Relaxed structures from a DFT study of Mg on Ga's site next to Si on Ga's site in Ga2O3 (C2/m); on the Ga site with 4 O at a mean 1.84 Å and the Ga site with 6 O at a mean 2.00 Å

They can include metastable forms, forms that only their symmetry keeps from distorting, and reference structures, such as a clean host or a free molecule. Many lattices were held, and may come from another functional. Learned potentials proposed many of the starting structures, and made any amorphous part.

A supercell with the defect (66 Ga, 1 Mg, 102 O and 1 Si atoms, charge +1, net moment 1 μB), relaxed in HSE06:
170
Lattice="-3.3507 -4.5598 -11.2842 -1.3888 -12.1593 5.641 -10.8679 6.0797 -5.6454" pbc="T T T"
Ga -13.533 1.514 -15.272
O -13.048 -4.567 -13.474
O -13.045 -1.517 -13.493
O -13.049 1.525 -13.503
Ga -10.173 -3.027 -12.95
Ga -10.16 0.034 -12.954
O -9.189 -4.555 -12.659
O -9.191 -1.501 -12.653
Ga -13.409 -6.079 -12.32
Ga -13.393 -3.033 -12.337
Ga -13.39 0.005 -12.344
O -5.385 -4.561 -11.667
O -11.499 0.017 -11.655
O -11.509 -6.086 -11.593
O -11.513 -3.039 -11.649
O -13.563 -7.586 -10.904
O -7.439 -6.086 -10.932
O -13.555 -4.581 -10.898
O -7.449 -3.049 -10.921
O -13.559 -1.518 -10.926
Ga -11.704 -10.651 -10.255
Ga -11.689 -7.607 -10.247
Ga -5.559 -6.088 -10.232
Ga -11.677 -4.545 -10.242
Ga -5.556 -3.047 -10.242
Ga -11.68 -1.524 -10.239
Ga -11.681 1.502 -10.23
O -9.785 -7.581 -9.887
O -3.647 -6.09 -9.913
O -9.786 -4.567 -9.924
O -9.777 -1.532 -9.911
O -9.77 1.508 -9.924
Ga -8.835 -9.123 -9.818
Ga -8.757 -6.06 -9.608
Ga -8.792 -3.052 -9.623
Ga -8.804 -0.016 -9.593
O -12.01 -12.156 -9.083
O -12.023 -9.114 -9.097
O -5.92 -7.619 -9.059
O -5.882 -4.561 -9.087
O -12.024 -3.051 -9.078
O -5.9 -1.533 -9.069
O -12.016 -0.014 -9.074
O -12.011 3.026 -9.073
O -12.007 -6.072 -8.934
O -8.404 -9.171 -7.946
O -8.288 -6.016 -7.871
O -8.359 -12.156 -7.82
O -8.39 -3.058 -7.836
O -8.341 -0.019 -7.828
Ga -5.445 -13.673 -7.292
Ga -5.421 -10.637 -7.3
Ga -11.615 -9.062 -7.321
Ga -5.424 -7.593 -7.28
Si -11.586 -6.079 -7.339
Ga -5.428 -4.561 -7.311
Ga -11.592 -3.082 -7.306
Ga -5.44 -1.523 -7.295
Ga -11.561 -0.029 -7.297
Ga -11.554 3.023 -7.296
O -10.564 -10.56 -7.054
O -10.718 -7.446 -7.093
O -10.696 -4.716 -7.067
O -4.448 -12.159 -7.007
O -4.428 -9.122 -7.014
O -4.429 -6.074 -7.025
O -4.441 -3.038 -7.014
O -10.6 -1.569 -6.999
O -10.579 1.497 -7.006
O -10.581 4.557 -7.035
Ga -8.67 -13.705 -6.692
Ga -8.631 -4.588 -6.686
Ga -2.539 -3.043 -6.695
Ga -8.682 -1.538 -6.67
Ga -8.666 1.511 -6.678
Ga -8.694 -10.714 -6.565
Mg -8.701 -7.517 -6.614
O -12.804 -6.073 -6.209
O -6.787 -13.675 -5.999
O -6.789 -10.629 -6.033
O -12.904 -9.11 -6.002
O -6.741 -7.618 -5.984
O -6.75 -4.543 -6.003
O -6.781 -1.529 -6
O -6.776 1.515 -6.008
O -8.845 -9.174 -5.295
O -2.691 -4.554 -5.284
O -8.846 -3.047 -5.286
O -2.655 -1.485 -5.289
O -8.832 -0.01 -5.266
O -8.829 3.039 -5.281
O -8.842 -12.182 -5.245
O -8.826 -5.991 -5.246
Ga -6.94 -12.172 -4.569
Ga -6.943 -9.1 -4.618
Ga -13.044 -7.638 -4.588
Ga -6.939 -6.084 -4.605
Ga -6.928 -3.038 -4.599
Ga -6.939 -0.007 -4.588
Ga -6.933 3.035 -4.601
O -5.034 -15.204 -4.287
O -5.034 -12.162 -4.277
O -5.028 -9.119 -4.273
O -11.132 -7.603 -4.317
O -5.023 -6.079 -4.266
O -11.166 -4.536 -4.292
O -5.008 -3.026 -4.275
O -5.021 -0.003 -4.283
O -11.152 1.518 -4.256
O -11.17 -1.508 -4.247
Ga -4.058 -13.687 -3.985
Ga -4.054 -10.637 -3.983
Ga -10.16 -9.136 -3.984
Ga -4.04 -7.601 -3.989
Ga -10.175 -6.059 -3.986
Ga -4.04 -4.558 -3.994
Ga -10.168 -3.026 -3.972
Ga -4.018 -1.511 -3.999
Ga -10.162 0.001 -3.964
Ga -10.161 3.04 -3.979
O -7.272 -10.636 -3.448
O -7.3 -7.597 -3.436
O -7.259 -4.55 -3.444
O -7.28 -1.526 -3.423
O -7.275 1.521 -3.44
O -3.59 -13.689 -2.218
O -3.6 -10.632 -2.212
O -9.726 -9.132 -2.208
O -3.576 -7.606 -2.211
O -9.73 -6.078 -2.211
O -3.572 -4.559 -2.222
O -9.71 -3.036 -2.196
O -3.564 -1.515 -2.222
O -3.577 1.511 -2.216
Ga -6.828 -10.638 -1.67
Ga -6.826 -7.597 -1.667
Ga -6.824 -4.558 -1.68
Ga -6.824 -1.519 -1.645
O -5.839 -12.16 -1.38
O -5.841 -9.118 -1.366
O -5.834 -6.076 -1.367
O -11.972 -4.556 -1.391
O -5.835 -3.041 -1.348
Ga -3.923 -12.16 -1.08
Ga -3.935 -9.118 -1.05
Ga -10.058 -7.607 -1.06
Ga -3.913 -6.085 -1.077
Ga -10.059 -4.565 -1.055
Ga -3.908 -3.032 -1.08
Ga -3.924 -0.007 -1.052
O -2.042 -9.125 -0.353
O -8.171 -7.601 -0.372
O -2.036 -6.084 -0.355
O -8.16 -4.559 -0.369
O -2.031 -3.046 -0.356
O -4.075 -4.558 0.322
O -4.055 -10.671 0.357
O -4.093 -7.598 0.369
O -10.229 -6.077 0.355
Ga -2.185 -4.553 1.049
Ga -2.197 -10.59 1.062
Ga -2.212 -7.578 1.056
O -6.405 -9.124 1.369
O -6.436 -6.096 1.358
Ga -5.42 -10.646 1.647
Ga -5.424 -7.604 1.679
O -2.483 -12.159 2.147
O -2.565 -9.095 2.22
O -2.578 -6.054 2.22
Ga -2.087 -12.161 3.957
